Calculated properties

[TASK] N on O's site near the interface of amorphous SiO2 on amorphous InGaZnO4, 6.3 Å into the amorphous InGaZnO4 from interface 2 (remark: one site in one model; a metastable level in HSE06; includes a wider rearrangement of the stack; an unsure charge correction; its depth differs with its charge; the same calculation in HSE06 missed its lab check): (+5/+4) charge transition level above the VBM of amorphous InGaZnO₄ = 1.23 eV
[DD-RSH-CAM] luzonite AlGa₃As₄, platinum atom occupying an aluminum lattice site (Pt_Al), chemically ordered alloy: nearest-neighbour distance dNN of Pt (neighbour: As), charge -1 = 2.41 Å, displacement of Pt from the lattice site in charge state -1 = 0.00 Å, nearest-neighbour distance dNN of Pt (neighbour: As), charge -2 = 2.42 Å, displacement of Pt from the lattice site in charge state -2 = 0.01 Å
[r2SCAN] amorphous oxide of In and Zn in the atomic ratio 1:5, O atom (bonded to 4 Zn; 3.30 Å from the defect) at an O vacancy with one H 3.5 Å away (charge -1; as H on metal; the missing O was bonded to 1 In and 3 Zn; the metals nearest to the vacant site are In at 1.6 Å, Zn at 1.9 Å, Zn at 2.6 Å, Zn at 2.6 Å and Zn at 3.0 Å) (remark: not checked against measurements; a learned potential made the glass; metals trap two of the electrons, and in HSE06 such forms are almost never as stable as charge +1; includes a lasting rearrangement of the glass; without the cell's charged background, about 0.2 eV higher per unit of positive charge; with the core hole its sign may differ): ΔEB(O 1s, initial state) with respect to the pristine-film O average = 0.18 eV, O 1s BE shift (initial state only, same atom, defective minus pristine) = 0.31 eV
[HSE06 on r²SCAN geometries] non-crystalline In–Ga–Zn oxide with [In]:[Ga]:[Zn] = 2:3:1, O atom (bonded to 1 In, 1 Ga and 1 Zn at 1.84 to 2.13 Å), melt-quench model no. 3, without defects (remark: such values missed their lab check; a learned potential made the glass): C_Q (e²qQ/h) of ¹⁷O = -3.78 MHz
[harmonic transition-state theory on RPBE//rev-vdW-DF2] reaction SiH₃N(C(CH₃)(NCH₃))(CH₃)* → Me-amd* + SiH₃* on Ni/Si-terminated NiSi(010) (axes b < a < c), Me-amd: N,N'-dimethylacetamidinate (remark: a pose with a barely broken bond is lower; it probably has a faster way to split): common logarithm of the rate constant of the back reaction in s⁻¹ per site, at 300 °C and unit coverages = -0.9
[HSE06 on r²SCAN geometries] amorphous Ga-Zn oxide (Ga:Zn = 1:2), Zn atom (neighbours O at 1.96, 1.99, 2.04 and 2.17 Å; nearest metal Zn at 3.00 Å; 2.27 Å from the defect) at interstitial H (charge +1; as a hydroxyl; nearest metals Zn at 2.3 Å, Zn at 2.5 Å, Ga at 2.6 Å, Zn at 2.8 Å and Zn at 2.9 Å) (remark: such values missed their lab check; a learned potential made the glass): QCC C_Q for Zn-67 = 23.5 MHz, η (EFG) = 0.43
[r²SCAN+rVV10//rev-vdW-DF2] SiH₃SiH₂SiH₂ on Me-amd-precovered Co/Si-terminated CoSi(100) (3.2 Me-amd/nm²), 1.56 nm² cell, Me-amd: N,N'-dimethylacetamidinate (remark: the same calculation in rev-vdW-DF2 missed its lab check on clean surfaces; an adsorbate has partly split; an adsorbed state may be short-lived; the layer has a lower arrangement that the search missed; the clean surface was searched harder than the layer; the slab's lower magnetic state isn't used; the clean surface's cell may differ in width): change in E_ads with respect to the pristine surface (positive = less strongly bound) = 3.14 eV
[B2GP-PLYP-D3(BJ)//ωB97X-D3(BJ)] gaseous Cr(CO)4(CNMe), name: tetracarbonyl(methyl isocyanide)chromium (remark: the double hybrid and the other functionals disagree; this method's vertical and adiabatic electronic energies are in an impossible order, so at least one is poor): first vertical ionization energy = 8.15 eV
[PBEsol] isolated Ni atom adsorbed at the B-type ledge of Zn(0001) (triangular microfacet geometry) (remark: the same calculation in r2SCAN+rVV10 missed its lab check on barriers; the adatom is metastable, as it's lower once it enters or rearranges the surface): hopping activation energy along the base of the step = 0.194 eV
[RPBE] gallium solute at the Σ3[1-10](111) symmetrical tilt grain boundary in body-centered cubic molybdenum, one impurity atom per 0.69 nm² (remark: only its sign in r2SCAN was checked against measurements): ΔW_sep per solute atom (Rice-Wang), as-cleaved solute site, negative for embrittlement = -0.13 eV
[binary-encounter-Bethe (BEB) theory on G0W0 levels//ωB97X-D3(BJ)] gaseous InBr3(py), name: tribromo(pyridine)indium (remark: not checked against measurements): Maxwellian electron-impact ionization rate coefficient at Te = 2 eV = 1e-15 m³/s, Maxwellian electron-impact ionization rate coefficient at Te = 3 eV = 8e-15 m³/s, Maxwellian electron-impact ionization rate coefficient at Te = 5 eV = 4.8e-14 m³/s, Maxwellian electron-impact ionization rate coefficient at Te = 10 eV = 2.3e-13 m³/s
[r²SCAN+rVV10] one Ta atom on free-standing monolayer 1H-MoS2 with two S vacancies, one in each face and as close as they can be, at 2% biaxial tension (remark: not checked against measurements; leaving the opening costs more): permeation barrier across the sheet, referenced to the landing site = 2.60 eV
[r²SCAN on HSE06 geometries] HfSiO4 (I41/amd), Co on Hf's site, charge -1, spin 2, about C2v symmetry, nucleus: O with 1 Si at 1.63 Å, 1 Co at 2.07 Å and 1 Hf at 2.23 Å, 2.07 Å from the atom with the most spin, mean of 2 alike: ¹⁷O quadrupolar coupling constant CQ = -3.79 MHz, spin-up minus spin-down electron count in the atom's Voronoi cell = 0.115 electrons
[HISS] an O vacancy with added NH near the interface of amorphous Al2O3 on amorphous InGaZnO4, 0.7 Å into the amorphous InGaZnO4 from interface 2 (remark: one site in one model; shallow levels aren't counted; the passivant doesn't stay bonded at the defect; includes a wider rearrangement of the stack; a more oxidized form may be more stable; a charge that is stable in HSE06 wasn't tried in r2SCAN): most stable defect charge state with the Fermi energy at the amorphous InGaZnO₄ valence-band edge = 6 e
[HSE06] alpha-quartz SiO2 (P3221), interstitial B, net spin 1 μB at charge 0 and 0 μB at charge -1, in a metastable form at charge 0 (remark: one charge is never the lowest (negative U); one vibration describes it poorly; such barriers missed their lab check, and real ones can be far lower): activation barrier for capture of a hole at charge -1, Marcus model = 0.97 eV
[r²SCAN+rVV10] polar orthorhombic Hf₀.₅Zr₀.₅O₂ (space group Pca2_1) with 6.25% of the cations replaced by Sc and 6.25% by P, zero pressure, one Hf₁₄Zr₁₄Sc₂P₂O₆₄ SQS: volume per cation site = 33.34 Å^3, mean displacement of the anions along the polar axis from the cubic fluorite positions = 0.244 Å
[r²SCAN-D4//ωB97X-D3(BJ)] reaction of BCl₃ with HBr to form BBrCl₂ and HCl in the gas phase: enthalpy of reaction at 298 K = 12.0 kJ mol⁻¹
[optB88-vdW on rev-vdW-DF2 geometries] Cu(110) (clean surface), ordered monolayer of the phosphonic acid C6H7O3P (R-PO(OH)2 → RPO3H* + ½ H2, R = phenyl) (remark: not checked against measurements; a thicker slab binds a little more weakly; a small difference, which magnifies errors; at one density or more, a proton has passed between the heads, so the equation gives their average form): incremental reaction energy per added molecule (3.72 → 4.46 nm⁻², negative if exothermic) = -1.8 eV
[PBEsol on r²SCAN geometries] Si₂N₂O (disilicon dinitride oxide), primary Si recoil, sinoite-type, a > b > c, 3 N + 1 O coordinated site, 200 atoms, T = 0 K, PKA direction [-1 0.3 -0.33], 23° off the closest bond, passing 0.6 Å from the O atom 1.5 Å ahead, one run with a 32.6 eV recoil (remark: not checked against measurements): stored energy of the relaxed damage = 6.73 eV
[LAK on r²SCAN geometries] non-crystalline In–Ga–Zn oxide with [In]:[Ga]:[Zn] = 3:2:1, In atom (bonded to 6 O; 3.23 Å from the defect) at an O vacancy holding two H (charge 0; as two H on metals; the missing O was bonded to 2 In and 1 Ga; nearest metals Ga at 2.0 Å, In at 2.0 Å, In at 2.2 Å, Ga at 3.2 Å and Ga at 3.4 Å) (remark: such values missed their lab check, which had only other elements; a learned potential made the glass): ¹¹⁵In NQCC (C_Q) = -185 MHz
[PBEsol] Al₃Sc (scandium trialuminide) (Pm-3m, no. 221), random distribution of In on the Al sublattice, 5.8 defects per 100 lattice sites, i.e. 8% of the Al sublattice: shortest In–In distance = 2.95 Å, smallest separation between any indium atom and its nearest scandium neighbour = 2.89 Å, smallest separation between any indium atom and its nearest aluminum neighbour = 2.90 Å, shortest Sc–Sc distance = 3.99 Å, smallest separation between any scandium atom and its nearest aluminum neighbour = 2.83 Å, shortest Al–Al distance = 2.78 Å
[r2SCAN] amorphous oxide of In and Zn in the atomic ratio 5:1, O atom (bonded to 4 In at 2.18 to 2.38 Å), melt-quench model no. 6, without defects (remark: such values missed their lab check; a learned potential made the glass): C_Q (e²qQ/h) of ¹⁷O = -1.94 MHz, η (EFG) = 0.79
[ωB97M-V/SMD//B3LYP-D4] the second intermediate in the aqueous cleavage of the Si-O bond of Si(OSiH3)2F-OSiH3 (a cluster model of SiO2) by HF with H3O⁺, 3 further explicit waters, etchant at 1 mol/L, its parts already together, associative path; at this point: adduct: Wiberg bond index of the Si–O bond to the leaving group = 0.73, IAO atomic charge on the departing O atom = -1.01 e
[r²SCAN-D4/SMD//B3LYP-D4] the aqueous cleavage of the Si-Si bond of SiF3-SiH3 (a cluster model of silicon) by F⁻ with NH4⁺, 3 further explicit waters, etchant at 1 mol/L, its parts already together, associative path (remark: this method missed its lab check): relative Gibbs energy of the post-reaction complex (25 °C, separated reactants as zero) = -127.4 kJ mol⁻¹